Computed values

crystal	symmetry	case	method	remark	result	lab value
tetragonal V2NiCu	P4/mmm	-	r2SCAN+rVV10	-	theoretical band gap 0.0 eV	-
orthorhombic Au12AgIn3	Amm2	-	vdW-DF3-opt2	-	density of states within about 0.4 eV of the Fermi level 0.305 states/eV per atom	-
tetragonal Pd5CuIn4	P4/mmm	-	PET-MAD-S 1.6 (machine-learned potential)	-	bulk modulus 120 GPa	-
monoclinic Zr2Ti3Ge4	P21/c	-	r2SCAN+SOC	doubtful: it includes the strain energy of another functional's geometry	energy of formation -0.9 eV/atom	-
tetragonal Sc3CuAl2(101) surface	P4/mmm	15.3 Å film	vdW-DF3-opt2	-	density of states within about 0.2 eV of the Fermi level 0.751 states/eV per atom	-
tetragonal MgCu6Si2	P4/mmm	neutral magnesium self-interstitial, 36-atom cell	PBEsol	-	density of states within about 0.4 eV of the Fermi level 0.286 states/eV per atom	-
fluorite PuO2	-	-	HSE06	-	largest spin moment on one atom 3.726 μB	-
Pt	Fm-3m	(001) surface, 9.8 Å film	r2SCAN+SOC	-	work function 5.7 eV	Pt (Fm-3m): work function = 5.3 eV (electrode metal)
Fe3PtNi4	I4/mmm	neutral Fe vacancy (next to 4 Fe and 8 Ni), 32-atom cell	r2SCAN	-	mean outward shift of the defect site's first shell of neighbours -0.019 Å; largest shift of a host atom 0.069 Å	-
tetragonal Zr2Pd2Cu2GaAl	P-4m2	neutral gallium antisite on the aluminum site, 32-atom cell	optPBE-vdW	-	density of states within about 0.4 eV of the Fermi level 0.416 states/eV per atom	-
tetragonal Cs2AgAuCl6	I4/mmm	substitutional selenium on the chlorine site (next to 1 Au), 1 in 18	r2SCAN	-	lattice constant a 7.315 Å; lattice constant c 11.17 Å; mean distance from the doped site to its nearest neighbour 2.445 Å; change in volume per atom 0.917 %	-
ZrMoGe	Pnma	(001) surface, 8.3 Å film	HSE06	-	theoretical band gap 0.0 eV	-